{"compound": "bare C54-phase TiSi2(001)", "system": "surface Ti atom (bonded to H and 8 Si, and to C and Mg of the adsorbate; level with the adsorbate-free surface's top heavy atom) beside intact adsorbed MgCp2, surface concentration Γ = 0.64 nm⁻²", "method": "r2SCAN ΔSCF on r2SCAN+rVV10 geometries", "remark": "its lab check passed, but had no case like this; the thin slab distorts; the surface is metastable, as it has a lower form; partly dissociated, with a bond stretched by over 18%; its calibration, in a metal, may not carry over", "Ti 2p3/2 binding energy (referenced to the Fermi level, calibrated to one measured line) [eV]": 453.97}
{"compound": "bare TiN(100) surface", "system": "surface Ti atom (bonded to 5 N, and to Cl of the adsorbate; 0.1 Å below the adsorbate-free surface's top heavy atom; one of 3 alike) beside intact adsorbed AlCl3, surface concentration Γ = 0.86 nm⁻²", "method": "RPBE ΔSCF on r2SCAN+rVV10 geometries", "remark": "its lab check passed, but had no case like this; its calibration, in a metal, may not carry over", "Ti 2p3/2 binding energy (referenced to the Fermi level, calibrated to one measured line) [eV]": 454.79}